Q: What does DFT-PBEsol give for Nb substituting for Ta (site 1 of 2) in hexagonal Ta3AlB8 (tantalum aluminum boride) [#191] (1 in 12)?
A: The substitutional energy is -0.24 eV.

Q: What does r2SCAN+rVV10 give for the (101) surface plane of tetragonal Mg2Pt4Pd2B (magnesium platinum palladium boride) [#139] (18.6 Å film)?
A: The E_surf is 2.02 J m⁻².

Task: estimate the r2SCAN+SOC result for a neutral K interstitial in K8Na3Tl13 [R-3m] (24-atom cell, from the pure elements) (remark: doubtful: it includes the strain energy of another functional's geometry).
Answer: formation enthalpy 0.91 eV

Q: What does PET-MAD-S 1.6+D3(BJ) (machine-learned potential) give for rhombohedral ZnAlPS [#160]?
A: The bulk modulus K is 79 GPa.

Q: What does DFT-r2SCAN give for orthorhombic W2BC2 [#44]?
A: The average C nearest-neighbor distance is 1.657 Å.

Q: What does DFT-r2SCAN give for rhombohedral Sr4PbO6 (strontium lead oxide) [#167]?
A: The calculated density is 6.115 g/cc, the average nearest-neighbor distance ⟨d_NN⟩ is 2.328 Å, the unit-cell parameter a is 10.05 Å, the c-axis length is 12.17 Å and the average bond length from Pb to its 6 closest atoms is 2.204 Å.

Q: What does r2SCAN+rVV10 give for the (11-20) surface plane of hexagonal Cr3N (chromium nitride) [#182] (11.5 Å film)?
A: The E_surf is 3.36 J m⁻².

Q: What does r2SCAN+rVV10 give for NbSn2S6 [C2/m]?
A: The ΔH_f is -0.76 eV atom⁻¹.

Task: estimate the DFT-r2SCAN result for As substituting for P in FeCoPd2P2 [P-4m2] (1 in 8).
Answer: unit-cell parameter a 3.622 Å, c-axis length 5.802 Å, mean distance between the dopant and its 5 nearest neighbours 2.307 Å and relative variation of the volume per atom 1.351 %

Q: What does GW (G₀W₀@r2SCAN) give for PbGaBO4 [Pnma]?
A: The computed max. energy gap near E_F is 4.539 eV and the computed gap between the highest occupied and lowest unoccupied levels is 4.539 eV.

Q: What does DFT-r2SCAN give for the (001) surface of MgInBr3 [Pnma] (22.7 Å film)?
A: The E_surf is 0.08 J m⁻².

Q: What does rSCAN give for Zr3Ti3Ir2 [R32] (remark: doubtful: it includes the strain energy of another functional's geometry)?
A: The ΔH_f is -0.51 eV atom⁻¹.

Q: What does DFT-r2SCAN give for a tetragonal Sr-Ca compound Sr2Ca(110) slab [#139] (8.7 Å film)?
A: The average nearest-neighbor distance ⟨d_NN⟩ is 4.008 Å, the film thickness (nucleus to nucleus) is 6.048 Å and the minimum nearest-neighbour distance is 3.930 Å.

Q: What does HSE06+D3(BJ) give for Te substituting for Se (site 1 of 2) in 4H(b)-TaSe2 (1 in 24)?
A: The substitutional energy is 0.77 eV.

Q: What does HISS give for a trigonal Mg-Sc-In compound MgSc3In2(10-10) slab [#164] (8.6 Å film)?
A: The computed energy gap is 0.00 eV.

Task: estimate the PET-MAD-S 1.6 (machine-learned potential) result for tetragonal Ti-Nb-Au compound TiNbAu [#129] (remark: without LO-TO splitting).
Answer: maximum zone-center phonon frequency (no LO-TO splitting) 229 cm-1

Task: estimate the AM05+SOC result for orthorhombic La-Ce-Co-Sn compound LaCe5CoSn2 [#38].
Answer: average DOS within approximately ±0.4 eV of the Fermi level 3.375 states/eV per atom, highest spin moment of any atom 0.160 μ_B and largest absolute orbital contribution to an atom's magnetic moment 0.134 μ_B

Task: estimate the rVV10 result for monoclinic Bi2SSe2 [#8].
Answer: G_VRH 21.71 GPa, Young's modulus (Voigt–Reuss–Hill average) 54.77 GPa and ν (Hill average) 0.261

Task: estimate the MACE-MPA-0 (machine-learned potential) result for the (100) surface plane of tetragonal LaPtRhGe2 (lanthanum platinum rhodium germanide) [#129] (4.3 Å film).
Answer: E_surf 1.00 J m⁻²

Q: What does MS2 give for the (001) surface of BeP2 [P41212] (12.7 Å film)?
A: The electron affinity (EA) is 3.88 eV.

Task: estimate the DFT-r2SCAN result for the neutral Zn vacancy in orthorhombic Pt-Cu-Zn compound Pt2Cu5Zn [#55] (32-atom cell, from the pure elements).
Answer: formation enthalpy 2.13 eV

Task: estimate the r2SCAN+D3(BJ)-ATM result for KCd2F5 [Immm].
Answer: m_e* 0.49 m_0

Q: What does optPBE-vdW give for a neutral Al-on-Sb antisite (site 3 of 5) in Ga5AlPSb5 [P1] (24-atom cell, from the pure elements) (remark: doubtful: it includes the strain energy of another functional's geometry)?
A: The formation enthalpy is 1.20 eV.

Task: estimate the DFT-PBEsol result for a tetragonal Pd-Ag-Zn compound PdAgZn2(110) slab [#123] (8.0 Å film).
Answer: average nearest-neighbor distance ⟨d_NN⟩ 2.610 Å, film thickness (nucleus to nucleus) 6.090 Å and minimum nearest-neighbour distance 2.542 Å